Calculations on monoclinic MoNbSr2O6 (C2/m, No. 12) with r2SCAN+U yield a density of 5.82 g/cm³ and an energy above competing phases of -53 meV/atom.
With r²SCAN, we obtain for monoclinic InIrBa3 (P21/c, No. 14) a formation energy of -0.34 eV per atom.
With r²SCAN, we obtain for the (001) surface of Mn4Co5Ga (P4/mmm) (remark: on (001), next to Co and Mn) a barrier to splitting adsorbed N2 in r2SCAN of 1.46 eV, a barrier to splitting gaseous N2 in r2SCAN of 1.19 eV, an energy of N2's fragments side by side in r2SCAN of -1.18 eV and a transition-state energy for splitting N2 in r2SCAN of 1.193 eV.
With r²SCAN, we obtain for rhombohedral WBa16Ge16Si15 (R3, No. 146) a bulk modulus of 51 GPa.
Calculations on KSH (P21/m) with HSE yield a computed band gap of 4.53 eV.
With r²SCAN, we obtain for the (21-31) surface plane of hexagonal RuHfGe (P-62m, No. 189) a surface energy of 2.15 J/m².
Calculations on the (100) surface plane of monoclinic Ni3HfGe2 (C2/m, No. 12) with r²SCAN yield a surface energy of 1.71 J/m².
Calculations on delafossite LaCuO2 (R-3m) with r²SCAN yield a depth of the self-trapped electron's level of 2.02 eV, an electron self-trapping energy of 0.28 eV and a depth of the level of an electron self-trapped on Cu of 2.02 eV.
Calculations on CdSiP2 chalcopyrite with HSE06 with spin-orbit coupling yield an excess of the least direct gap over the band gap by HSE06 with spin-orbit coupling of 0.00 eV and a narrowing of HSE06's band gap by spin-orbit coupling of 0.00 eV.
Calculations on the (11-20) surface plane of hexagonal NaPO3NH3 (P63, No. 173) with r²SCAN yield a surface energy of 0.59 J/m².
With r2SCAN+rVV10, we obtain for Sr3La(CN2)2F5 (Cm) a computed least direct gap of 4.49 eV.
Calculations on the (110) surface plane of tetragonal Y3Si6N11 (P4bm, No. 100) with r²SCAN yield a surface energy of 2.48 J/m².
With r2SCAN+rVV10, we obtain for Rb2TiO3 (Cmcm) (no spin) a density of 4.31 g/cm³ and a cohesive energy of 5.19 eV/atom.
With r²SCAN, we obtain for triclinic WGa24B7N32 (P1, No. 1) a formation energy of -0.55 eV per atom.
Calculations on monoclinic Sn8GeS8C7N8F8 (Cm, No. 8) (nonmagnetic calculation) with HSE06+D3 yield a volume of 19.6 Å³ per atom.
Calculations on neutral V_O in trigonal MoSc2Ba3O9 (P-3m1, No. 164) (O-rich conditions) with r²SCAN yield a formation energy of 4.75 eV.
Calculations on hexagonal TaInS2 (P-6m2, No. 187) with r²SCAN yield a density of 7.14 g/cm³, an energy above competing phases of -36 meV/atom, a cohesive energy of 5.07 eV/atom and a states at Fermi level of 0.34 per eV per atom.
Calculations on orthorhombic Al2SeO6 (Pnnm, No. 58) with HSE yield a computed band gap of 4.86 eV.
Calculations on tetragonal La2SbN (P4/nmm, No. 129) with HSE yield a computed least direct gap of 0.13 eV.
Calculations on rhombohedral Fe4CsAs2 (R-3m, No. 166) with r²SCAN yield a density of 6.11 g/cm³, an energy above competing phases of 59 meV/atom, a cohesive energy of 3.81 eV/atom and a states at Fermi level of 0.35 per eV per atom.
With r²SCAN, we obtain for the (110) surface plane of monoclinic Lu7Y8VO32 (Cm, No. 8) (remark: may be polar) a surface energy of 0.93 J/m².
With HSE, we obtain for monoclinic Hg3SeS2 (Cc, No. 9) a computed least direct gap of 0.15 eV, a computed band gap with spin-orbit coupling of 0.11 eV, a density of 7.61 g/cm³ and an energy above competing phases of 3 meV/atom.
Calculations on orthorhombic ZnGeN2 (Pna21, No. 33) with G0W0 from r2SCAN (with r2SCAN's spin-orbit coupling added) yield a computed least direct gap by G0W0 with spin-orbit coupling of 3.45 eV and a computed excess of the least direct gap over the band gap by G0W0 with spin-orbit coupling of 0.00 eV.
With derived from HSE06, and from the study of doping limits (r2SCAN, against HSE06's band edges), we obtain for stannite Cu2CdSiTe4 (I-42m) a span between the two doping limits of 0.67 eV.
With HSE, we obtain for hexagonal Mg3BN3 (P63/mmc, No. 194) a formation energy of -0.90 eV per atom.
Calculations on rhombohedral LaLiSe2 (R-3m, No. 166) with r²SCAN yield a formation energy of -1.97 eV per atom.
With r2SCAN+rVV10, we obtain for cubic Na3SbTe3 (P213, No. 198) a density of 4.40 g/cm³, an energy above competing phases of 9 meV/atom and a cohesive energy of 2.73 eV/atom.
Calculations on the (10-3) surface of Sc6TeSe3 (P21/m) with r²SCAN yield a surface energy of 0.78 J/m².
Calculations on F_i in tetragonal YB4 (P4/mbm, No. 127) with r²SCAN yield a binding energy of one added F atom of 2.39 eV, a volume that one added F atom takes up of 7.5 Å³ and a change of the cell's net moment with one F atom added of 0.00 μB.
Calculations on the (013) surface plane of monoclinic Sn2Ni2Sm (P21/m, No. 11) (nonmagnetic calculation) with r²SCAN (remark: perhaps lowered by a distortion) yield a surface energy of 1.16 J/m².
With HSE, we obtain for monoclinic In3LaS6 (P21/m, No. 11) a computed band gap of 2.00 eV.
Calculations on tetragonal GaZrY (I4/mmm, No. 139) with r²SCAN (remark: the magnetic order is undecided) yield a largest atomic moment of 0.14 μB, a magnetisation of 0.00 T, a size of the spin polarisation at Fermi level of 7 % and a lead of parallel spins over the best other order of 2 meV per magnetic atom.